At the PBEsol level, HfTiZr2O8 [C222] (remark: doubtful: it includes the strain energy of another functional's geometry) shows an energy of mixing from HfZrO4 and TiZrO4 in the I-4m2 structure of 3.625 meV/atom.